crystal & symmetry & method & remark & formation energy per atom [eV/atom] \\
\hline
TiMo$_2$AlC$_2$ & No. 194 & LDA & doubtful: it includes the strain energy of another functional's geometry & -0.53 \\